{"formula": "amorphous indium gallium zinc oxide with an atomic ratio of In:Ga:Zn = 1:2:1", "case": "Ga atom (with a share of the trapped electrons; neighbours O at 1.85, 1.87 and 1.87 Å; nearest metal Zn at 2.48 Å; 1.28 Å from the defect) at an O vacancy (charge 0; the missing O was bonded to 2 Ga and 2 Zn; nearest metals Ga at 1.3 Å, Zn at 1.8 Å, Zn at 2.0 Å, Ga at 2.4 Å and Ga at 3.2 Å)", "xc": "r²SCAN", "remark": "a learned potential made the glass; includes a lasting rearrangement of the glass", "gain of s electrons in the atom's sphere (relative to the same atom without the defect)": 0.11}
{"formula": "MgO", "sg": "Fm-3m", "case": "Ga-for-Mg substitution adjacent to a N-for-O substitution, charge +1, spin 1/2, about C2v symmetry, nucleus: N with 1 Ga at 1.99 Å and 5 Mg at 2.17 to 2.22 Å, part of the defect and with the most spin", "xc": "HSE06", "net p spin on the atom (in its PAW sphere) [electrons]": 0.509}
{"formula": "Co monomer on Mo(110) with a quarter of the first-layer atoms replaced by Cu", "xc": "transition-state theory on r2SCAN+rVV10", "remark": "not checked against measurements; a lower route may have been missed; functionals disagree on its spin; the added element's arrangement is assumed; the prefactor is assumed, and may be tenfold off", "rate per path of exchange with a surface atom (25 °C) [s⁻¹]": 0.00025, "rate per path of exchange with a surface atom (100 °C) [s⁻¹]": 0.62, "rate per path of exchange with a surface atom (250 °C) [s⁻¹]": 4900, "rate per path of exchange with a surface atom (400 °C) [s⁻¹]": 770000}
{"formula": "amorphous HfO2 with 6.7 F per nm²", "case": "Cl atom (bonded to Cl) of intact adsorbed Cl2, coverage 0.84 per nm²", "xc": "PBEsol ΔSCF on r2SCAN+rVV10 geometries", "remark": "not checked against measurements; one small patch, and a learned potential made the glass; the surface is metastable, as it has a lower form; less sure, as electrons probably drifted into a level that the hole pulls down", "core-level Cl 2p3/2 binding-energy shift (relative to Cl bonded to Cl in gaseous Cl2) [eV]": -1.63}
{"formula": "β-Si3N4", "sg": "P63/m", "case": "C-for-Si substitution adjacent to a Ti-for-Si substitution, charge -1, spin 1/2, about Cs symmetry, nucleus: C with 3 N at 1.34 to 1.41 Å, part of the defect, 2.92 Å from the atom with the most spin", "xc": "r2SCAN on HSE06 geometries", "net spin on the atom (in its Voronoi cell) [electrons]": 0.009}
{"formula": "pristine Al(111)", "case": "Co atom (in C12H10Co2O6; bonded to 5 C and Co, and to Al of the surface; one of 2 alike) of reacted dicobalt hexacarbonyl tert-butylacetylene (rearranged), areal coverage of 0.91 per square nanometer", "xc": "RPBE ΔSCF on r2SCAN+rVV10 geometries", "remark": "not checked against measurements; other products may be lower; less sure for a transition metal in a compound", "core-level Co 2p3/2 binding-energy shift (relative to Co bonded to 5 C and Co in gaseous CCTBA, after adding the adsorbate-free surface's work function) [eV]": -2.66}
{"formula": "rutile GeO2", "case": "Ni-for-Ge substitution, charge -1, spin 1/2, about D2h symmetry, nucleus: O with 2 Ge at 1.81 Å and 1 Ni at 2.00 Å, 2.0 Å from the atom with the most spin, mean of 2 alike", "xc": "HSE06", "net p spin on the atom (in its PAW sphere) [electrons]": 0.052}
{"formula": "4H-SiC", "case": "Mg-for-Si substitution adjacent to a P-for-Si substitution, 4H structure, defect charge +1, electron spin 1, pair of quasicubic Si lattice sites, roughly C1 symmetry", "xc": "r2SCAN on HSE06 geometries", "net spin on all the C atoms [electrons]": 1.85, "net spin on all the Mg atoms [electrons]": 0.10, "net spin on all the P atoms [electrons]": 0.00, "net spin on all the Si atoms [electrons]": 0.05}
{"formula": "H-terminated Si(111) (one H per surface Si atom)", "case": "ordered monolayer of the alkene C13H27N (Si-H* + R-CH=CH2 → Si-CH2CH2R*, R = 11-aminoundecyl), packing density 5.21 molecules/nm², 2 per supercell", "xc": "rev-vdW-DF2", "remark": "this kind of calculation missed its lab check; such tilts were far too large", "mean tilt of the tails from the surface normal [degrees]": 39}
{"formula": "amorphous indium gallium zinc oxide with an atomic ratio of In:Ga:Zn = 2:3:1", "case": "Zn atom (bonded to 5 O at 1.94 to 2.42 Å), sample 3, generated by quenching, no defect introduced", "xc": "LAK on r2SCAN geometries", "remark": "such values missed their lab check; a learned potential made the glass", "quadrupole coupling C_Q of ⁶⁷Zn [MHz]": 20.3}
{"formula": "amorphous In-Ga oxide (In:Ga = 2:1)", "case": "O atom (bonded to 2 In and 1 Ga at 1.92 to 2.17 Å), defect-free, quenched sample 7", "xc": "r2SCAN with semicore states", "remark": "such values missed their lab check; a learned potential made the glass", "quadrupole coupling C_Q of ¹⁷O [MHz]": 4.49}
{"formula": "Pt(CO)_ads on platinum (111)", "xc": "rev-vdW-DF2", "remark": "this method missed its lab check", "formation energy (against Pt(s), CH4(g), H2O(g) and H2(g)) [eV]": 1.72}
{"formula": "prereaction complex for the ligand exchange InCl3(g) + SiH(CH3)3(g) → InHCl2(g) + SiCl(CH3)3(g)", "case": "multiplicity = 1", "xc": "ωB97X-D3(BJ)", "Si-Cl distance (bond that the reaction forms) [Å]": 3.83, "Si-Cl Mayer bond order (bond that the reaction forms)": 0.02}
{"formula": "zinc-blende BP", "case": "Cu-for-B substitution, charge state -2", "xc": "PBEsol", "remark": "from a small supercell, whose images affect the defect strongly", "distance from Cu to P (the 4 nearest P) [Å]": 2.10, "stretching force constant between Cu and P (the 4 nearest P) [eV/Å²]": 11.1}
{"formula": "solid Fe(C11H16N)2 (C11H16N has SMILES c1cc[c-](CN2CCCCC2)c1)", "case": "molecular crystal, SG P21/c, 2 f.u./primitive cell", "xc": "r2SCAN-D4//rev-vdW-DF2", "remark": "the same calculation in rev-vdW-DF2 missed its lab check on differences between like compounds; melting and decomposition are ignored; this method overstates metal-organics' vapor pressures, on average over tenfold; a very soft mode may overstate the entropy and pressure", "log10 of the vapor pressure in Pa (25 °C)": -4.6, "log10 of the vapor pressure in Pa (175 °C)": 2.9, "log10 of the vapor pressure in Pa (225 °C)": 4.4, "log10 of the vapor pressure in Pa (275 °C)": 5.6, "sublimation temperature at a vapor pressure of 1 Torr [K]": 426}
{"formula": "transition state for the gas-phase ligand-exchange reaction PtF6 + SiH2Cl2 → PtClF5 + SiH2ClF", "case": "elementary step 1/2, S = 1 spin surface", "xc": "ωB97X-D3(BJ)", "magnitude of the imaginary frequency [cm-1]": 145, "total Hirshfeld charge on the first reactant's atoms [e]": -0.31, "net spin population on the first reactant's atoms": 1.00}
{"formula": "a layer of atomic N on the Si-terminated C49-TiSi2(021) surface", "case": "axes a < c < b, 9.8 N atoms/nm²", "xc": "BEEF-vdW on rescaled rev-vdW-DF2 geometries", "remark": "the same calculation in rev-vdW-DF2 missed its lab check on pure metals; the real surface would probably be partly covered by its own adatoms; the layer reconstructs the surface, and other reconstructions may be lower; metastable, as a structure with one of the layer's atoms under the surface lies lower", "mean adsorption energy per N atom (N taken from gaseous NH3 minus 3/2 H2, negative if exothermic) [eV]": 0.01}
{"formula": "the gas-phase dissociation YCl2(NHtBu)⁻ → YCl(NHtBu)⁻ + Cl", "xc": "ωB97M-V//ωB97X-D3(BJ)", "remark": "not checked against measurements", "dissociation energy at 0 K [eV]": 5.25}
{"formula": "pristine Ta(110)", "case": "O atom (bonded to 3 Ta of the surface) of reacted CO2 (split into CO (on Ta) and O (on Ta)), areal coverage of 0.81 per square nanometer", "xc": "r2SCAN ΔSCF on r2SCAN+rVV10 geometries", "remark": "other products may be lower", "core-level O 1s binding energy (from the Fermi level, calibrated to one measured line) [eV]": 530.40}
{"formula": "W2C", "sg": "P-31m", "case": "Rh diffusing by the vacancy mechanism, substitutional on the W site, paired with V_W", "xc": "RPBE on r2SCAN geometries", "remark": "not checked against measurements; activation energies built on it missed their lab check", "migration barrier (along [001]) [eV]": 2.99, "upper bound on the migration barrier (in all three dimensions) [eV]": 3.24, "top of the highest hop in which the guest moves (above the lowest guest-vacancy pair) [eV]": 1.88}
{"formula": "amorphous In-Ga oxide (In:Ga = 1:1)", "case": "O atom (bonded to 2 In and 1 Ga; 3.92 Å from the defect) at an O vacancy holding two H (charge +2; as one H on metal and a hydroxyl; the missing O was bonded to 3 Ga; nearest metals Ga at 1.9 Å, Ga at 2.0 Å, Ga at 2.4 Å, In at 3.3 Å and Ga at 3.3 Å)", "xc": "LAK on r2SCAN geometries", "remark": "such values missed their lab check; a learned potential made the glass", "quadrupole coupling C_Q of ¹⁷O [MHz]": 4.83}
{"formula": "hydrogen interstitial (H_i) in the vicinity of the monolayer WS2/a-HfO2 interface", "case": "in amorphous HfO2, 4.3 Å away from interface 1, relaxed coordination 1 × Hf + 1 × O in charge state +1 and 2 × Hf in charge state -1", "xc": "r2SCAN+rVV10", "remark": "one site in one model; a metastable level in HSE06; its depth differs with its charge; the same calculation in HSE06 missed its lab check", "transition level above valence band of monolayer WS2 (0/-1) [eV]": 0.20}
{"formula": "first intermediate in the aqueous cleavage of the Ge-N bond of GeF3-NHGe(OH)3 (a cluster model of the oxidised surface of a nitride of Ge) by acid hydrolysis with H3O⁺", "case": "3 further explicit waters, etchant at 1 mol/L, associative path; at this point: adduct", "xc": "ωB97M-V/SMD//B3LYP-D4", "Ge-N Wiberg bond order (bond to the leaving group)": 0.83, "intrinsic atomic orbital charge on the central Ge [e]": 1.86, "intrinsic atomic orbital charge on the leaving N [e]": -1.10, "Ge-O Wiberg bond order (new bond)": 0.44}
{"formula": "tetragonal (P42/nmc) ZrO2 with Ca on 6.25% of the cation sites and Mo on 6.25% of the cation sites", "case": "stress-free, one quasi-random Zr28Ca2Mo2O64 cell", "xc": "r2SCAN+rVV10", "volume per cation site [Å³]": 33.94}
{"formula": "arsenic vacancy near the HfO2/GaAs(110) interface", "case": "3.1 Å from interface 1 toward the GaAs bulk, top (110) GaAs/HfO2 boundary, bonds to 4 Ga", "xc": "HSE06", "remark": "one site in one model; the defect moves or rebonds away from this site", "net spin moment (charge state -1) [μB]": 0.00, "shortest distance across the vacancy, Ga-Ga (charge state -1) [Å]": 2.86}
{"formula": "gaseous GaMe2(NSi2H6)", "case": "name: (disilylamido)dimethylgallium", "xc": "G0W0@ωB97X-D3(BJ)//ωB97X-D3(BJ)", "binding energy of occupied level 1 (counted from the highest, with levels of like energy grouped) [eV]": 9.7}
{"formula": "a-GaZnO (Ga:Zn = 5:1)", "case": "Zn atom (bonded to 4 O; 3.72 Å from the defect) at an O vacancy holding two H (charge +2; as one H on metal and a hydroxyl; the missing O was bonded to 3 Ga; nearest metals Ga at 1.8 Å, Ga at 2.0 Å, Ga at 2.2 Å, Ga at 3.1 Å and Zn at 3.6 Å)", "xc": "HSE06 on r2SCAN geometries", "remark": "such values missed their lab check; a learned potential made the glass", "quadrupole coupling C_Q of ⁶⁷Zn [MHz]": 34.9}
{"formula": "wurtzite ZnO", "case": "Ag-for-Zn substitution adjacent to the Zn vacancy, spin-polarized, total moment 1 μB at charge state 0 and 0 μB at charge state -1", "xc": "HISS", "remark": "a lower electronic state was found; such barriers missed their lab check, and real ones can be far lower", "classical capture barrier from the configuration-coordinate curves (electron capture at charge 0) [eV]": 0.29, "Marcus capture barrier (electron capture at charge 0) [eV]": 0.36, "Marcus capture barrier (hole capture at charge -1) [eV]": 0.01}
{"formula": "reaction Hf(MeCp)* → Hf* + (MeCp)* on Si-terminated HfSi(210) (axes b < c < a)", "xc": "optB88-vdW//rev-vdW-DF2", "remark": "this method puts whole depositions too far uphill", "reaction energy (each species adsorbed separately) [eV]": 1.44}
{"formula": "a-InZnO (In:Zn = 1:5)", "case": "O atom (bonded to 3 In and 1 Zn; 3.54 Å from the defect) at interstitial H (charge +1; as a hydroxyl; nearest metals Zn at 2.4 Å, Zn at 2.5 Å, Zn at 2.5 Å, Zn at 2.6 Å and In at 2.7 Å)", "xc": "r²SCAN", "remark": "such values missed their lab check; a learned potential made the glass", "quadrupole coupling C_Q of ¹⁷O [MHz]": 2.62, "field-gradient asymmetry η": 0.82}
{"formula": "GaAlSb2", "sg": "P-4m2", "case": "Si on Ga's site, an ordered alloy", "xc": "HSE06", "remark": "this method missed its lab check", "highest stable charge [e]": 1, "lowest stable charge [e]": 0.00}
{"formula": "N on Si's site near the interface of SiO2 on the polar faces of 4H-SiC", "case": "0.6 Å into the 4H-SiC from interface 2, the C face, (000-1), of 4H-SiC against SiO2, at a site bonded to 4 C", "xc": "r²SCAN", "remark": "one site in one model; one charge is only metastable; includes a wider rearrangement of the stack; its depth differs with its charge; the same calculation in HSE06 missed its lab check", "transition level above valence band of 4H-SiC (+3/+2) [eV]": -1.77, "transition level above valence band of 4H-SiC (+2/+1) [eV]": -1.15}